DFT-PBEsol gives tetragonal (P42/nmc) ZrO2 with La on 6.25% of the cation sites and Cl on 3.12% of the anion sites (stress-free, one quasi-random Zr30La2O62Cl2 cell) (remark: the same calculation in r2SCAN+rVV10 missed its lab check; the tetragonal cell is distorted, and is tetragonal only on average) an orientationally averaged static dielectric constant, clamped cell of 34.1, a lowest principal clamped static permittivity ε^S of 25.3, an intermediate principal clamped static permittivity ε^S of 33.0 and a highest principal static relative permittivity at constant strain of 44.0.

DFT-PBEsol gives polar orthorhombic (Pca21) Hf$_{0.5}$Zr$_{0.5}$O$_2$ with Ga on 6.25% of the cation sites and P on 6.25% of the cation sites (stress-free, one quasi-random Hf14Zr14Ga2P2O64 cell) an orientationally averaged static dielectric constant, clamped cell of 25.2, a κ along the long axis a (static, fixed strain) of 21.0, a κ along b (static, fixed strain) of 25.6 and an ε$_{33}$^S (static, polar axis c) of 29.0.

DFT (LDA) gives Se-doped monoclinic HfO$_2$ (P21/c) with Se on 3.12% of anion sites (stress-free, Hf32O62Se2 cell) an orientationally averaged static dielectric constant, clamped cell of 19.1, a lowest principal clamped static permittivity ε^S of 15.6, an intermediate principal clamped static permittivity ε^S of 19.5 and a highest principal static relative permittivity at constant strain of 22.2.

DFT (LDA) predicts that a (001)-stacked superlattice of perovskite-structured SrTiO$_3$ and SrHfO$_3$ (1 and 3 cation planes in turn, stress-free, space group Pc, pseudocubic axes a ≤ b, single domain at 0 K and fixed strain) (remark: not checked against measurements; the cell is polar, so this may be a frozen ferroelectric's response; omits the quantum motion that keeps real SrTiO3 non-polar) has a mean zero-frequency dielectric permittivity ε(0) of 33.7, a static dielectric constant perpendicular to the layers of 37.8, a static dielectric constant ε$_0$ in the a direction of 31.7, a static permittivity in the b direction of 31.7 and a static permittivity parallel to the c axis of 37.8.

DFT (LDA) predicts that polar Pca2₁ HfO$_2$ with anion-site N at 3.12% and charge-compensating O vacancies at 1.56% of the O sites ((001) film at 0% biaxial strain, Hf32O61N2 cell) (remark: not checked against measurements) has an orientationally averaged static dielectric constant, clamped cell of 21.0, a clamped out-of-plane dielectric constant of the film (static) of 21.3, a direction-averaged optical permittivity of 5.24, a κ along the long axis a (static, fixed strain) of 19.0, a κ along b (static, fixed strain) of 22.6 and an ε$_{33}$^S (static, polar axis c) of 21.3.

DFT-HSE06 gives HfO$_2$, tetragonal, S.G. P42/nmc, cation sites 6.25% Mg and 6.25% Mo (stress-free, one quasi-random Hf28Mg2Mo2O64 cell) (remark: the same calculation in r2SCAN+rVV10 missed its lab check; the tetragonal cell is distorted, and is tetragonal only on average) an orientationally averaged static dielectric constant, clamped cell of 33.8, a lowest principal clamped static permittivity ε^S of 21.0, an intermediate principal clamped static permittivity ε^S of 31.7 and a highest principal static relative permittivity at constant strain of 48.6.

DFT-PBEsol gives rutile TiO$_2$:Zn (1 Zn_Ti + 1 Zn_i per 8 f.u.) (lowest arrangement found, stress-free, space group P1, the ideal rutile cell's axes a ≤ b, single domain at 0 K and fixed strain) (remark: the same calculation in r2SCAN+rVV10 missed its lab check; functionals give different forms of the rutile cell; functionals disagree over twofold along one direction; functionals disagree on whether it's polar; the cell is polar, so this may be a frozen ferroelectric's response; undoped rutile TiO2 comes out much too soft) a mean zero-frequency dielectric permittivity ε(0) of 41.2, a static dielectric constant ε$_0$ in the a direction of 35.9, a static permittivity in the b direction of 38.0 and a static permittivity parallel to the c axis of 49.7.

DFT (LDA) gives polar orthorhombic (Pca21) HfO$_2$ with Sc on 6.25% of the cation sites and Mo on 3.12% of the cation sites (stress-free, one quasi-random Hf29Sc2MoO64 cell) an orientationally averaged static dielectric constant, clamped cell of 22.2, a κ along the long axis a (static, fixed strain) of 19.8, a κ along b (static, fixed strain) of 24.5 and an ε$_{33}$^S (static, polar axis c) of 22.4.

r2SCAN+rVV10 with PBEsol's Born charges and ε∞ gives perovskite-phase KNbO$_3$ ((110) film at -2% biaxial strain, space group Amm2, pseudocubic axes a ≤ b, single domain at 0 K and fixed strain) (remark: this method missed its lab check; the cell is polar, so this may be a frozen ferroelectric's response) a mean zero-frequency dielectric permittivity ε(0) of 83.8, a static dielectric constant ε$_s$ normal to the film plane of 26.7, a static dielectric constant ε$_0$ in the a direction of 30.4, a static permittivity in the b direction of 30.4 and a static permittivity parallel to the c axis of 191.

DFT (LDA) predicts that polar orthorhombic (Pca21) ZrO$_2$ with Ge on 3.12% of the cation sites and Ce on 3.12% of the cation sites (stress-free, one quasi-random Zr30GeCeO64 cell) has an orientationally averaged static dielectric constant, clamped cell of 25.5, a κ along the long axis a (static, fixed strain) of 21.4, a κ along b (static, fixed strain) of 27.3 and an ε$_{33}$^S (static, polar axis c) of 27.7.

DFT (LDA) predicts that rutile TiO$_2$ with 1 Ti replaced by Sc and 1 by V in a supercell of 16 formula units (lowest arrangement found, stress-free, space group Cm, the ideal rutile cell's axes a ≤ b, single domain at 0 K and fixed strain) (remark: the same calculation in r2SCAN+rVV10 missed its lab check; the cell is polar, so this may be a frozen ferroelectric's response; undoped rutile TiO2 comes out much too soft) has a mean zero-frequency dielectric permittivity ε(0) of 179, a static dielectric constant ε$_0$ in the a direction of 159, a static permittivity in the b direction of 159 and a static permittivity parallel to the c axis of 218.

DFT-HSE06 gives monoclinic (P21/c) HfO2 with C on 1.56% of the anion sites and compensating vacancies on 1.56% of the O sites (stress-free, Hf32CO62 cell) an orientationally averaged static dielectric constant, clamped cell of 17.0, a lowest principal clamped static permittivity ε^S of 14.7, an intermediate principal clamped static permittivity ε^S of 17.6 and a highest principal static relative permittivity at constant strain of 18.7.

r2SCAN+rVV10 predicts that Pca2₁ ZrO$_2$ with 6.25% Eu on cation sites, compensated by vacancies on 1.56% of O sites (stress-free, one quasi-random Zr30Eu2O63 cell) has an orientationally averaged static dielectric constant, clamped cell of 27.2, a κ along the long axis a (static, fixed strain) of 21.3, a κ along b (static, fixed strain) of 27.2 and an ε$_{33}$^S (static, polar axis c) of 32.9.

DFT-HSE06 gives monoclinic (P21/c) ZrO$_2$ with N on 1.56% of the anion sites and H on 1.56% of the anion sites (stress-free, Zr32O62NH cell) an orientationally averaged static dielectric constant, clamped cell of 19.2, a lowest principal clamped static permittivity ε^S of 16.4, an intermediate principal clamped static permittivity ε^S of 19.9 and a highest principal static relative permittivity at constant strain of 21.2.

r2SCAN+rVV10 with PBEsol's Born charges and ε∞ gives CaTiO$_3$ (perovskite, 8 f.u. cell, 1 Nd in place of Ca, 1 Al in place of Ti) (one quasi-random cell, stress-free, space group P1, pseudocubic axes a ≤ b ≤ c, single domain at 0 K and fixed strain) (remark: this method missed its lab check; the perovskite cell's tilts and polarity may come from its cation order; the cell is polar, so this may be a frozen ferroelectric's response; r2SCAN+rVV10 overestimates undoped CaTiO3's permittivity) a mean zero-frequency dielectric permittivity ε(0) of 154, a static dielectric constant ε$_0$ in the a direction of 153, a static permittivity in the b direction of 195 and a static permittivity parallel to the c axis of 115.

DFT-r2SCAN gives monoclinic P21/c Hf$_{0.75}$Zr$_{0.25}$O$_2$ with 12.5% cation-site Ga doping and 3.12% of O sites vacant for charge compensation (stress-free, one quasi-random Hf21Zr7Ga4O62 cell) an orientationally averaged static dielectric constant, clamped cell of 18.3, a lowest principal clamped static permittivity ε^S of 15.3, an intermediate principal clamped static permittivity ε^S of 18.7 and a highest principal static relative permittivity at constant strain of 20.8.

DFT-PBEsol gives rutile TiO$_2$ with 2 Ti replaced by Ga and 1 by Mo in a supercell of 16 formula units (lowest arrangement found, stress-free, space group Cm, the ideal rutile cell's axes a ≤ b, single domain at 0 K and fixed strain) (remark: the same calculation in r2SCAN+rVV10 missed its lab check; functionals disagree on whether it's polar; the cell is polar, so this may be a frozen ferroelectric's response; undoped rutile TiO2 comes out much too soft) a mean zero-frequency dielectric permittivity ε(0) of 332, a static dielectric constant ε$_0$ in the a direction of 318, a static permittivity in the b direction of 318 and a static permittivity parallel to the c axis of 360.

r2SCAN+rVV10 with PBEsol's Born charges and ε∞ gives rutile TiO2 with 1 Sc for Ti and 1 interstitial Li in 16 formula units (lowest arrangement found, stress-free, space group P1, the ideal rutile cell's axes a ≤ b, single domain at 0 K and fixed strain) (remark: this method missed its lab check; the rutile cell can't hold a distortion that may lower it; undoped rutile TiO2 comes out much too soft) a mean zero-frequency dielectric permittivity ε(0) of 162, a static dielectric constant ε$_0$ in the a direction of 138, a static permittivity in the b direction of 145 and a static permittivity parallel to the c axis of 204.

DFT-r2SCAN gives Hf$_{0.5}$Zr$_{0.5}$O$_2$, tetragonal, S.G. P42/nmc, cation sites 6.25% Sc and 6.25% P (stress-free, one quasi-random Hf14Zr14Sc2P2O64 cell) (remark: the same calculation in r2SCAN+rVV10 missed its lab check; the tetragonal cell is distorted, and is tetragonal only on average; the cell is held, and may deform if free; linear only in small fields) an orientationally averaged static dielectric constant, clamped cell of 31.8, a lowest principal clamped static permittivity ε^S of 22.2, an intermediate principal clamped static permittivity ε^S of 33.8 and a highest principal static relative permittivity at constant strain of 39.3.

r2SCAN+rVV10 predicts that HfO$_2$, tetragonal, S.G. P42/nmc, cation sites 12.5% Al and 6.25% W (stress-free, one quasi-random Hf26Al4W2O64 cell) (remark: this method missed its lab check; the tetragonal cell is distorted, and is tetragonal only on average) has an orientationally averaged static dielectric constant, clamped cell of 29.8, a lowest principal clamped static permittivity ε^S of 17.9, an intermediate principal clamped static permittivity ε^S of 29.4 and a highest principal static relative permittivity at constant strain of 42.1.

DFT-HSE06 predicts that 12.5 cat% Y-doped t-HfO$_2$ (P42/nmc) with charge-compensating vacancies on 3.12% of the oxygen sites and dopants filling, one after another, neighboring cation layers normal to the polar-phase b axis (stress-free, Hf28Y4O62 cell) (remark: the same calculation in r2SCAN+rVV10 missed its lab check; the tetragonal cell is distorted, and is tetragonal only on average) has an orientationally averaged static dielectric constant, clamped cell of 25.3, a lowest principal clamped static permittivity ε^S of 21.8, an intermediate principal clamped static permittivity ε^S of 25.4 and a highest principal static relative permittivity at constant strain of 28.7.

DFT-r2SCAN predicts that the tetragonal (P42/nmc) phase of ZrO$_2$ doped with Ho on 12.5% of cation sites, with 3.12% of the O sites vacant for charge compensation (stress-free, one quasi-random Zr28Ho4O62 cell) (remark: the same calculation in r2SCAN+rVV10 missed its lab check) has an orientationally averaged static dielectric constant, clamped cell of 35.7, a lowest principal clamped static permittivity ε^S of 29.4, an intermediate principal clamped static permittivity ε^S of 35.9 and a highest principal static relative permittivity at constant strain of 41.7.

r2SCAN+rVV10 gives monoclinic Hf$_{0.75}$Zr$_{0.25}$O$_2$, space group P21/c, with Ge substituted on 6.25% of the cation sublattice (stress-free, one quasi-random Hf23Zr7Ge2O64 cell) an orientationally averaged static dielectric constant, clamped cell of 18.1, a lowest principal clamped static permittivity ε^S of 15.2, an intermediate principal clamped static permittivity ε^S of 18.5 and a highest principal static relative permittivity at constant strain of 20.5.

DFT-HSE06 gives polar orthorhombic (Pca21) HfO$_2$ with Ba on 3.12% of the cation sites and Ta on 6.25% of the cation sites (stress-free, one quasi-random Hf29Ta2BaO64 cell) an orientationally averaged static dielectric constant, clamped cell of 22.7, a κ along the long axis a (static, fixed strain) of 19.9, a κ along b (static, fixed strain) of 25.2 and an ε$_{33}$^S (static, polar axis c) of 22.9.

DFT-PBEsol gives Sn-doped tetragonal Hf$_{0.5}$Zr$_{0.5}$O$_2$ (P42/nmc) with 6.25% of the cation sites substituted (clamped to the polar phase's (111) plane at -2% biaxial strain, in its own lowest orientation, one quasi-random Hf15Zr15Sn2O64 cell) (remark: the same calculation in r2SCAN+rVV10 missed its lab check; the tetragonal cell is distorted, and is tetragonal only on average) an orientationally averaged static dielectric constant, clamped cell of 37.9, an out-of-plane static dielectric constant (constant strain, fourfold axis ~55° from the surface normal) of 45.5, a lowest principal clamped static permittivity ε^S of 17.2, an intermediate principal clamped static permittivity ε^S of 36.4 and a highest principal static relative permittivity at constant strain of 60.2.

DFT-PBEsol gives rutile TiO$_2$ with 2 Ti replaced by La and 1 by W in a supercell of 16 formula units (lowest arrangement found, stress-free, space group P1, the ideal rutile cell's axes a ≤ b, single domain at 0 K and fixed strain) (remark: the same calculation in r2SCAN+rVV10 missed its lab check; the rutile cell is partly reconstructed; the rutile cell can't hold a distortion that may lower it; the cell is polar, so this may be a frozen ferroelectric's response; undoped rutile TiO2 comes out much too soft) a mean zero-frequency dielectric permittivity ε(0) of 55.3, a static dielectric constant ε$_0$ in the a direction of 57.3, a static permittivity in the b direction of 52.6 and a static permittivity parallel to the c axis of 56.2.

r2SCAN+rVV10 with PBEsol's Born charges and ε∞ gives SrTiO$_3$ (perovskite, 8 f.u. cell, 2 Ba in place of Sr, 2 Zr in place of Ti) (one quasi-random cell, stress-free, space group Cc, pseudocubic axes a ≤ b ≤ c, single domain at 0 K and fixed strain) (remark: this method missed its lab check; the cell is polar, so this may be a frozen ferroelectric's response; omits the quantum motion that keeps real SrTiO3 non-polar) a mean zero-frequency dielectric permittivity ε(0) of 67.6, a static dielectric constant ε$_0$ in the a direction of 79.8, a static permittivity in the b direction of 79.8 and a static permittivity parallel to the c axis of 43.2.

r2SCAN+rVV10 predicts that tetragonal (P42/nmc) Hf0.5Zr0.5O2 with Al on 3.12% of the cation sites, Gd on 3.12% of the cation sites and compensating vacancies on 1.56% of the O sites (stress-free, one quasi-random Hf15Zr15AlGdO63 cell) (remark: this method missed its lab check; functionals disagree widely) has an orientationally averaged static dielectric constant, clamped cell of 46.0, a lowest principal clamped static permittivity ε^S of 19.1, an intermediate principal clamped static permittivity ε^S of 41.1 and a highest principal static relative permittivity at constant strain of 77.7.

DFT (LDA) predicts that polar orthorhombic (Pca21) ZrO$_2$ with Sr on 6.25% of the cation sites and Nb on 12.5% of the cation sites (stress-free, one quasi-random Zr26Nb4Sr2O64 cell) has an orientationally averaged static dielectric constant, clamped cell of 28.8, a κ along the long axis a (static, fixed strain) of 23.2, a κ along b (static, fixed strain) of 32.3 and an ε$_{33}$^S (static, polar axis c) of 30.8.

DFT-r2SCAN gives monoclinic P21/c Hf$_{0.5}$Zr$_{0.5}$O$_2$ with 12.5% cation-site Pr doping and 3.12% of O sites vacant for charge compensation (stress-free, one quasi-random Hf14Zr14Pr4O62 cell) an orientationally averaged static dielectric constant, clamped cell of 19.6, a lowest principal clamped static permittivity ε^S of 16.7, an intermediate principal clamped static permittivity ε^S of 20.2 and a highest principal static relative permittivity at constant strain of 21.8.

DFT-HSE06 gives Pca2₁ ZrO$_2$ with 3.12% Al on cation sites and 1.56% H on anion sites (stress-free, one quasi-random Zr31AlO63H cell) an orientationally averaged static dielectric constant, clamped cell of 24.8, a κ along the long axis a (static, fixed strain) of 20.7, a κ along b (static, fixed strain) of 26.7 and an ε$_{33}$^S (static, polar axis c) of 26.8.

DFT-PBEsol gives the 8-formula-unit PbTiO$_3$ perovskite supercell with 6 Zr substituted for Ti (one quasi-random cell, stress-free, space group Cc, pseudocubic axes a ≤ b ≤ c, single domain at 0 K and fixed strain) (remark: the same calculation in r2SCAN+rVV10 missed its lab check; the cell is polar, so this may be a frozen ferroelectric's response) a mean zero-frequency dielectric permittivity ε(0) of 87.3, a static dielectric constant ε$_0$ in the a direction of 98.9, a static permittivity in the b direction of 98.9 and a static permittivity parallel to the c axis of 64.0.